Computed values

Crystal	Case	Theory	Peak magnitude of the restoring force acting on the H recoil [eV/Å]	Vertical rise Δz of H at maximum force [Å]	Angle between the flight direction and the surface normal as the H comes clear [deg]	Kinetic energy of H parallel to the surface at the moment of escape [eV]	Slab kinetic energy at the moment of H escape [eV]	Greatest atomic displacement in the substrate at the instant the recoiling H escapes [Å]
Ge(100)-(2×1), with one OH and one H on each dimer, and every OH on the same side of the row	recoil ejection of H from the surface, kick along the outward normal to the H atom, which has 1 H-O bond to the surface and is outermost, 1.28 nm² cell at 0 K, one trajectory after a recoil of 5.664 eV	r2SCAN molecular dynamics	5.26	0.70	58	0.50	0.29	0.10